Calculated properties

DFT-LDA run on GeSbTe3 (R3m) finished: density of states within about 0.2 eV of the Fermi level = 0.558 states/eV per atom
HSE06 hybrid DFT run on HfSc2Ru3 (P4/mmm) finished: density of states within about 0.2 eV of the Fermi level = 0.402 states/eV per atom